beta-Ga2O3 [C2/m], interstitial C, net spin 0 μB at charge +4 and 1 μB at charge +3 / HSE06 (remark: one charge is never the lowest (negative U); the host also self-traps holes; such barriers missed their lab check, and real ones can be far lower) / classical capture barrier from the configuration-coordinate curves (hole capture at charge +3) 0.03 eV